Computed values

With r2SCAN+rVV10, we obtain for a neutral Be atom on In's site in H-terminated InP(001)-(2×2) (1.39 nm² periodic cell with one H atom on every dimer) (remark: a carrier lies partly on the slab's underside) a mean Be–host bond length d_avg at a site in the second atomic layer of 2.24 angstrom, a mean length of the Be atom's bonds to the host (in the fourth atomic layer) of 2.21 Å, a d_avg of the Be–host bonds with Be in atomic layer 6 of 2.25 angstrom, a mean length of the Be atom's bonds to the host (in the eighth atomic layer) of 2.24 Å and a mean length of the Be atom's bonds to the host (in the tenth atomic layer) of 2.25 Å.